First-principles data

* HfO₂(1̄11) (monoclinic), bare then modified, O ⟶ 2 F at 0.8 nm⁻², recoil ejection of HfF2 from the surface, kick along the outward normal to the group HfF2 as a whole with ligands that it shared with its neighbours, which has 5 Hf-O and 3 F-Hf bonds to the surface and whose Hf lies 1.23 Å below the highest atom, 1.31 nm² cell at 0 K, one trajectory after a recoil of 21.24 eV, the departing fragment being the kicked atoms with any ligands that hung on them, less any that have broken away: r²SCAN molecular dynamics KE_⊥ of the departing fragment at 13.52 fs 18.15 eV, KE_⊥ of the departing fragment at 26.99 fs 14.03 eV, KE_⊥ of the departing fragment at 41.92 fs 10.67 eV, KE_⊥ of the departing fragment at 57.28 fs 8.64 eV, KE_⊥ of the departing fragment at 76 fs 6.40 eV, KE_⊥ of the departing fragment at 100.72 fs 3.33 eV
* Mo(110), with half a layer of O in threefold hollows (2×1), then modified (added F: 7.2 per nm²), recoil ejection of MoO from the surface, kick along the outward normal to the group MoO as a whole with ligands that it shared with its neighbours, which has 10 Mo-Mo, 1 Mo-F, 1 Mo-O and 2 O-Mo bonds to the surface and whose Mo lies 1.42 Å below the highest atom, 1.12 nm² cell at 0 K, one trajectory after a recoil of 15.35 eV, the departing fragment being the kicked atoms with any ligands that hung on them, less any that have broken away: r²SCAN molecular dynamics KE_⊥ of the departing fragment at 106.93 fs 2.25 eV, KE_⊥ of the departing fragment at 135.6 fs 1.45 eV, KE_⊥ of the departing fragment at 167.26 fs 1.31 eV, KE_⊥ of the departing fragment at 206.31 fs 0.86 eV
* (111)-oriented Si slab with one Si-H bond per top atom, to which 2.6 HCl per nm² is then added, recoil ejection of Cl from the surface, kick along the outward normal to the Cl atom, which has 1 Cl-Si bond to the surface and is outermost, 1.15 nm² cell at 0 K, one trajectory after a recoil of 3.997 eV, the departing fragment being the kicked atoms with any ligands that hung on them, less any that have broken away: r²SCAN molecular dynamics KE_⊥ of the departing fragment at 281.07 fs 0.28 eV